Computed values

[MACE-MPA-0 (machine-learned potential)] Ca12 O4 Si1 Sn3 (#123) (remark: doubtful: the cell and its end members may not have kept one structure): E_mix (ref. Ca₃SiO and Ca₃SnO, both Pnma) = 0.335 meV/atom